Simulation summary

hybrid DFT (HSE06) gives LaY3Ag2 (P4/mmm) a theoretical band gap of 0.00 eV.